A 2D sheet of STeW (both in-plane lattice constants changed by +0.5%) was studied in r²SCAN (remark: doubtful), where its electron affinity equals 3.22 eV.

Within DFT-LDA, ordered Cd0.5Zn0.5BrI in Pmm2, No. 25 is found to have a volume of 31.3 Å³/atom.

Within GGA-PBEsol, 2H-Si0.5Ge0.5 is found to have an elastic constant C33 of 191.4 GPa, an elastic constant C44 of 44.92 GPa, a Poisson's ratio (Hill average) of 0.215, a Vickers hardness (empirical estimate) of 8.613 GPa, a longitudinal speed of sound in a polycrystal of 6.312 km/s and a transverse speed of sound in a polycrystal of 3.801 km/s.

In the lab, PbS (galena, Fm-3m) at ambient pressure shows a bulk modulus of 59.3 GPa (single crystal, 298 K, from single-crystal elastic constants). rock-salt PbS in Fm-3m (at 4 GPa) was studied in WC, where its bulk modulus equals 80 GPa.